Simulation summary

* amorphous SiO2 with 2.1 OSiMe3 and 2.1 OH per nm²: PBEsol ΔSCF on r²SCAN+rVV10 geometries (remark: its lab check passed, but had no case like this; one small patch, and a learned potential made the glass; the surface is metastable, as it has a lower form) binding energy Eb of the 2p3/2 level of interior silicon approximately 7 Å deep (with respect to the vacuum level, aligned to one measured peak) 108.13 eV, binding energy Eb of the 1s level of interior oxygen approximately 7 Å deep (with respect to the vacuum level, aligned to one measured peak) 537.54 eV
* Si(100)-(2×1) with two Cl atoms per dimer, one at each end, surface Si atom (bonded to 3 Si, and to O of the adsorbate; 1.9 Å below the adsorbate-free surface's top heavy atom; one of 2 alike) beside reacted Hf(OMe)4 (turned into C4H12Cl2HfO4 (with Cl2 from the slab, on Si)), coverage 0.85 × 10¹⁴ cm⁻²: HSE06 ΔSCF on r²SCAN+rVV10 geometries (remark: its lab check passed, but had no case like this; other products may be lower) Si 2p3/2 BE (vs. E_vac of the adsorbate-free surface, one-point calibration to experiment) 106.10 eV, silicon 2p3/2 core-electron binding energy shift (ΔCEBE) from the same level in the substrate 1.03 eV